Calculated properties

When a free-standing 2D crystal of GeBiSbTe₂Se₂ is calculated with PBEsol, the ionization energy is 5.58 eV.
When the (100) t-hafnium oxide surface (5.4 Å film) is calculated with HSE06@PBE, the ionization energy is 6.01 eV.
Experimentally, SiO2 (amorphous) has an ionisation energy of 9.4 eV. We ran PBE on a (010)-oriented surface of silica (SiO₂) in Pna2₁ (7.1 Å film) and found that its ionization energy is 8.03 eV.
When a free-standing 2D crystal of InSbTe₃ is calculated with rSCAN (remark: doubtful), the ionization energy is 5.43 eV.
When the (001) InScAl₂O₆ surface in P2₁/c (5.1 Å film) is calculated with PBEsol0, the ionization energy is 8.03 eV.
When a sheet of Ga6TeSe5 in Cm (1 layer) is calculated with r2SCAN+D3(BJ) (remark: doubtful), the ionization energy is 5.79 eV.
We ran PBE on the (010) Bi₂Sb₂SeTe₅ surface in Cm (6.4 Å film) and found that its ionization energy is 4.58 eV.
We ran PBEsol on a (101)-oriented film of platinum(II) sulfide (PtS) (about 9 Å thick) and found that its ionization energy is 5.42 eV.
When the (100) polar orthorhombic zirconia surface (10.5 Å film) is calculated with PBEsol, the ionization energy is 7.34 eV.
Measurements on GaN (P63mc) find an ionisation energy of 7.5 eV (p-type; sum of electron affinity and band gap). When the (101̄0) α-gallium nitride surface (11.0 Å film) is calculated with vdW-DF2, the ionization energy is 5.93 eV.
In the lab, GaAs (F-43m) shows an ionisation energy of 5.4 eV. When the (101̄0) wurtzite gallium arsenide surface (3.4 Å film) is calculated with revPBE+D3(BJ), the ionization energy is 5.13 eV.
We ran HSE06@PBE on a free-standing 2D crystal of Ga₂SeS in P3m1 (1 layer) (remark: doubtful) and found that its ionization energy is 6.68 eV.